First-principles data

According to r2SCAN+D3(BJ)-ATM, CuPt2 (0001) in P63/mmc (6.6 Å film) has a surface formation energy of 1.34 J/m2.
At the BEEF-vdW level, a (11-20) film of CaGaRhSr (about 11 Å thick (on the ordered crystal's own axes), with Sn for the outermost Ga) shows a mean density of states in a window of roughly ±0.2 eV centred on E_F of 0.884 states/eV per atom.
According to r2SCAN, a neutral Mg vacancy defect (Vac_Mg) (next to 2 Cu and 10 Mg) in CuMg14Nb in P-6m2 (48-atom cell, from the pure elements) has a defect formation enthalpy ΔH_f of 0.79 eV.
According to PBEsol, a neutral O interstitial (O_i) in CuMg5Zn4 in P4/mmm (40-atom cell, from the pure elements) has a defect formation enthalpy ΔH_f of -3.16 eV.